DFT results

According to PBEsol, Pd on the Cu site (PdCu) in CuHf2Bi3 (P-4m2, #115) (1 out of 4) has a density of states within about 0.4 eV of the Fermi energy of 0.579 states/eV per atom.